First-principles data

Task: estimate the r²SCAN result for the (111) nanotwin three interplanar spacings thick in CdS [F-43m] (both faces together) (remark: not checked against measurements).
Answer: fault energy -11.6 mJ/m² and fault energy before relaxation -11.6 mJ/m²

Task: estimate the r²SCAN result for the (111) coherent twin boundary in Al3Sc [Pm-3m] (under 3% compressive strain along the plane's normal, counting the work against that constant stress) (remark: not checked against measurements).
Answer: fault energy 36.4 mJ/m²

Task: estimate the HSE06 on r2SCAN geometries result for the (111) intrinsic stacking fault in AlSb [F-43m].
Answer: fault energy 27.4 mJ/m²

Task: estimate the PBEsol on r2SCAN geometries result for the (111) intrinsic stacking fault in Si [Fd-3m] (with 10×10²⁰ free holes per cm³) (remark: not checked against measurements).
Answer: fault energy 24.5 mJ/m²

Task: estimate the r²SCAN result for the coherent twin boundary on (111) in Pt [Fm-3m] (remark: not checked against measurements).
Answer: fault energy 163 mJ/m² and fault energy before relaxation 173 mJ/m²

Q: What does LDA on r2SCAN geometries give for the I2 stacking fault on (0001) in InN [P63mc] (with 2×10²⁰ free electrons per cm³) (remark: not checked against measurements)?
A: The fault energy is 66.7 mJ/m².

Q: What does PBEsol on r2SCAN geometries give for the intrinsic SF on (111) in a disordered face-centred cubic Ag0.917Cu0.083 alloy (without segregation) (remark: the same calculation in r2SCAN missed its lab check)?
A: The fault energy is 22.2 mJ/m².

Task: estimate the HSE06 on r2SCAN geometries result for the intrinsic I_1 fault on the (0001) plane in Ge [P6_3/mmc] (remark: not checked against measurements).
Answer: fault energy -39.8 mJ/m²

Task: estimate the HSE06 on r2SCAN geometries result for the intrinsic stacking fault on (111) in a random zinc-blende Zn0.5Cd0.5Se alloy (without segregation) (remark: the same calculation in r2SCAN missed its lab check).
Answer: fault energy 3.8 mJ/m²

Task: estimate the LDA on r2SCAN geometries result for the (111) antiphase boundary in Cu3Pd [Pm-3m] (with a shift of 1/2[1-10]) (remark: the same calculation in r2SCAN missed its lab check).
Answer: fault energy 25.7 mJ/m²

Q: What does PBEsol on r2SCAN geometries give for the twin lamella three spacings thick on (111) in CdTe [F-43m] (both faces together) (remark: not checked against measurements)?
A: The fault energy is 11.7 mJ/m².

Q: What does LDA on r2SCAN geometries give for the (110) antiphase boundary in BP [F-43m] (remark: not checked against measurements)?
A: The fault energy is 550 mJ/m².

Task: estimate the r²SCAN result for the (111) nanotwin three interplanar spacings thick in Pb [Fm-3m] (both faces together) (remark: not checked against measurements).
Answer: fault energy 46.6 mJ/m² and fault energy before relaxation 52.8 mJ/m²

Task: estimate the HSE06 on r2SCAN geometries result for the (110) antiphase boundary in InAs [F-43m] (after sliding sideways from the ideal structure, under 2% tensile biaxial strain in the plane) (remark: not checked against measurements; the cell has little or no gap).
Answer: fault energy 401 mJ/m²

Q: What does r²SCAN give for the coherent twin boundary on (10-11) in Ti [P63/mmc] (remark: not checked against measurements)?
A: The fault energy is 133 mJ/m².

Q: What does PBEsol on r2SCAN geometries give for the (110) antiphase boundary in InP [F-43m] (after sliding sideways from the ideal structure, with 10×10²⁰ free electrons per cm³) (remark: not checked against measurements)?
A: The fault energy is 342 mJ/m².